First-principles data

compound  functional  result  measured
LiSrAlF<sub>6</sub> (LiSAF)  vdW-DF3-opt2  unit-cell parameter a 5.088 Å; lattice parameter c 10.255 Å  a = 5.084, c = 10.21 Å (LiCaAlF6 type)
rutile-type MgH<sub>2</sub>  PBE0  calculated smallest direct band-gap energy E<sub>g</sub>,dir 6.52 eV  -